DFT results

CsI$_{4}$(001) surface [P2$_{1}$/c], 20.4 Å thick layer | HSE06 hybrid DFT | computed smallest valence-to-conduction band gap at the same k-point 2.739 eV
Mg3Sc4Al [P4/mmm], (110) surface, 7.4 Å film | DFT-LDA (remark: doubtful: it includes the strain energy of another functional's geometry) | surface energy σ 1.37 J m-2